Calculated properties

orthorhombic TaNbGe in Fmmm, in the TaNbSi lattice | r2SCAN | ⟨dNN⟩ 2.608 Å | mean distance d_avg of the 10 nearest atoms from the Ge site 2.623 Å